Simulation summary

r2SCAN ΔSCF on r2SCAN+rVV10 geometries run on 0.25 ML O(hcp)/Ru(0001)-(2×2), surface Ru atom (bonded to 9 Ru, and to O and C of the adsorbate; 1.2 Å below the adsorbate-free surface's top heavy atom; one of 2 alike) beside intact adsorbed CoCp(CO)2, adsorbed at an areal density of 0.99/nm² (remark: its lab check passed, but had no case like this) finished: core-level Ru 3d5/2 binding energy (from the Fermi level, calibrated to one measured line) = 279.79 eV, core-level Ru 3d5/2 binding-energy shift (relative to the substrate's own line) = -0.21 eV, initial-state part of the Ru 3d5/2 shift (relative to the substrate's own line) = -0.18 eV, final-state (screening) part of the Ru 3d5/2 shift (relative to the substrate's own line) = -0.03 eV